Calculated properties

CO adsorbed on Al/Ru-terminated RuAl(110), 1.01 nm² of surface per periodic cell / optB88-vdW//rev-vdW-DF2 (remark: not checked against measurements) / mean energy of adsorption per adsorbed species at 11.8 nm⁻² (more negative = stronger binding, zero = unbound): -1.71 eV / mean energy of adsorption per adsorbed species at 12.8 nm⁻² (more negative = stronger binding, zero = unbound): -1.56 eV